At the r²SCAN level, the monoclinic LiBO2 (0 1 0) surface (slab thickness = 10.9 Å) shows a mean NN distance of 1.486 Å, a slab thickness between the outermost nuclei of 8.973 Å and a closest atom–atom distance of 1.313 Å.
At the GGA-PBEsol level, the ordered K0.6Na0.4Cl (0 1 0) surface [#71] (slab thickness = 6.1 Å) shows a mean NN distance of 2.906 Å, a slab thickness between the outermost nuclei of 3.616 Å and a closest atom–atom distance of 2.765 Å.
At the GGA-PBE level, the B27 TiSi (1 0 0) surface (slab thickness = 13.1 Å) shows a mean NN distance of 2.468 Å, a slab thickness between the outermost nuclei of 11.41 Å and a closest atom–atom distance of 2.380 Å.
At the GGA-PBEsol level, the CaAl2Si2 (11-20) surface [#164] (slab thickness = 8.3 Å) shows a mean NN distance of 2.569 Å, a slab thickness between the outermost nuclei of 6.533 Å and a closest atom–atom distance of 2.449 Å.
According to GGA-PBE, the (010) surface of InAl5 [C2/m] (9.1 Å film) has a mean NN distance of 2.835 Å, a slab thickness between the outermost nuclei of 7.140 Å and a closest atom–atom distance of 2.814 Å.
According to r²SCAN, the ordered CdS0.75Te0.25 (11-20) surface [#166] (slab thickness = 9.7 Å) has a mean NN distance of 2.666 Å, a slab thickness between the outermost nuclei of 8.914 Å and a closest atom–atom distance of 2.586 Å.
At the GGA-PBE level, the rock-salt HfC (1 1 0) surface [#225] (slab thickness = 9.9 Å) shows a mean NN distance of 2.229 Å, a slab thickness between the outermost nuclei of 8.072 Å and a closest atom–atom distance of 2.175 Å.
At the GGA-PBE level, the ordered In0.75Ga0.25N (0 1 0) surface [#8] (slab thickness = 3.5 Å) shows a mean NN distance of 1.964 Å, a slab thickness between the outermost nuclei of 2.764 Å and a closest atom–atom distance of 1.850 Å.
According to GGA-PBEsol, the Ba2ZnO3 (0 0 1) surface [#15] (slab thickness = 6.2 Å) has a mean NN distance of 2.133 Å, a slab thickness between the outermost nuclei of 4.979 Å and a closest atom–atom distance of 1.923 Å.
At the GGA-PBEsol level, the MoPt2-type VNi2 (0 0 1) surface (slab thickness = 7.5 Å) shows a mean NN distance of 2.458 Å, a slab thickness between the outermost nuclei of 6.153 Å and a closest atom–atom distance of 2.447 Å.
At the GGA-PBE level, the ordered Sc0.5Al0.5N (1 1 0) surface [#123] (slab thickness = 6.5 Å) shows a mean NN distance of 2.079 Å, a slab thickness between the outermost nuclei of 4.410 Å and a closest atom–atom distance of 1.968 Å.
According to GGA-PBEsol, the Cd5S2SeTe2 (11-20) surface [#160] (slab thickness = 4.3 Å) has a mean NN distance of 2.538 Å, a slab thickness between the outermost nuclei of 3.096 Å and a closest atom–atom distance of 2.451 Å.
According to GGA-PBEsol, the VCoCu (0 1 0) surface [#44] (slab thickness = 14.0 Å) has a mean NN distance of 2.439 Å, a slab thickness between the outermost nuclei of 12.45 Å and a closest atom–atom distance of 2.354 Å.
At the GGA-PBEsol level, the B20 RuGe (0 0 1) surface (slab thickness = 4.8 Å) shows a mean NN distance of 2.391 Å, a slab thickness between the outermost nuclei of 3.078 Å and a closest atom–atom distance of 2.389 Å.
According to GGA-PBE, a (110)-oriented slab of CoSi (thickness ≈ 10 Å, Ir substituted for the outermost Co) has a mean NN distance of 2.411 Å, a height difference Δz between the highest and lowest atoms of 8.726 Å and a minimum distance d_min from a substitution site to any atom in the rest of the slab of 2.440 Å.
At the GGA-PBEsol level, the CdSiN2 (11-20) surface [#160] (slab thickness = 9.4 Å) shows a mean NN distance of 1.818 Å, a slab thickness between the outermost nuclei of 8.896 Å and a closest atom–atom distance of 1.645 Å.
According to GGA-PBE, the FeCoB2 (0 1 0) surface [#38] (slab thickness = 8.6 Å) has a mean NN distance of 1.941 Å, a slab thickness between the outermost nuclei of 7.136 Å and a closest atom–atom distance of 1.768 Å.
According to GGA-PBEsol, the (11-20) surface of WSiC2 [R3m] (4.6 Å film) has a mean NN distance of 1.867 Å, a slab thickness between the outermost nuclei of 3.269 Å and a closest atom–atom distance of 1.801 Å.
At the GGA-PBEsol level, the C49 TiSi2 (0 0 1) surface [#63] (slab thickness = 10.7 Å) shows a mean NN distance of 2.466 Å, a slab thickness between the outermost nuclei of 9.115 Å and a closest atom–atom distance of 2.369 Å.
According to GGA-PBE, the (100) surface of LaRhSi3 [I4mm] (4.3 Å film) has a mean NN distance of 2.558 Å, a slab thickness between the outermost nuclei of 2.380 Å and a closest atom–atom distance of 2.392 Å.
According to r²SCAN, the ordered HgS0.6Te0.4 (11-20) surface [#160] (slab thickness = 6.6 Å) has a mean NN distance of 2.565 Å, a slab thickness between the outermost nuclei of 5.063 Å and a closest atom–atom distance of 2.459 Å.
At the GGA-PBE level, the (001) surface of α-Bi2Pd [C2/m] (11.2 Å film) shows a mean NN distance of 2.839 Å, a slab thickness between the outermost nuclei of 8.889 Å and a closest atom–atom distance of 2.807 Å.
According to r²SCAN, the LiGe2N3 (1 1 0) surface [#36] (slab thickness = 14.3 Å) has a mean NN distance of 1.842 Å, a slab thickness between the outermost nuclei of 12.84 Å and a closest atom–atom distance of 1.751 Å.
According to GGA-PBEsol, the D019 Fe3Ga (0001) surface [#194] (slab thickness = 8.2 Å) has a mean NN distance of 2.469 Å, a slab thickness between the outermost nuclei of 6.617 Å and a closest atom–atom distance of 2.437 Å.
At the GGA-PBE level, the α-CdSO4 (1 0 0) surface (slab thickness = 13.2 Å) shows a mean NN distance of 1.619 Å, a slab thickness between the outermost nuclei of 12.25 Å and a closest atom–atom distance of 1.480 Å.
According to r²SCAN, the (11-20) surface of O3-NaCoO2 [R-3m] (5.8 Å film) has a mean NN distance of 1.958 Å, a slab thickness between the outermost nuclei of 4.901 Å and a closest atom–atom distance of 1.814 Å.
At the PBE+D3(BJ) level, a freestanding sheet of TiZrNTe2 [#160] (2-layer) shows a mean NN distance of 2.476 Å, a height difference Δz between the highest and lowest atoms of 16.24 Å and an average interlayer spacing of 9.847 Å.
At the GGA-PBE level, the (110) surface of YPbPSe [P4/mmm] (11.8 Å film) shows a mean NN distance of 2.843 Å, a slab thickness between the outermost nuclei of 9.291 Å and a closest atom–atom distance of 2.693 Å.
At the GGA-PBE level, a freestanding sheet of Hf2ZrSn3Se12 shows a mean NN distance of 2.707 Å, a height difference Δz between the highest and lowest atoms of 3.197 Å, a unit-cell parameter a of 7.738 Å, a unit cell dimension b of 10.16 Å, an average nearest-neighbor distance around Hf (CN = 6) of 2.701 Å and an average nearest-neighbor distance around Zr (CN = 6) of 2.720 Å.
According to GGA-PBEsol, the Zr4AgCu (1 0 0) surface [#12] (slab thickness = 17.1 Å) has a mean NN distance of 2.844 Å, a slab thickness between the outermost nuclei of 14.91 Å and a closest atom–atom distance of 2.753 Å.
According to GGA-PBE, the (11-20) surface of GaSe [P63/mmc] (7.7 Å film) (remark: doubtful: the cells may differ in a second way, such as a distortion that only some of them made, so their differences needn't come from the stated change) has a mean NN distance of 2.595 Å, a slab thickness between the outermost nuclei of 7.054 Å and a closest atom–atom distance of 2.468 Å.
At the GGA-PBEsol level, the (11-20) surface of MgZnPI [P3m1] (4.3 Å film) shows a mean NN distance of 2.372 Å, a slab thickness between the outermost nuclei of 2.938 Å and a closest atom–atom distance of 2.197 Å.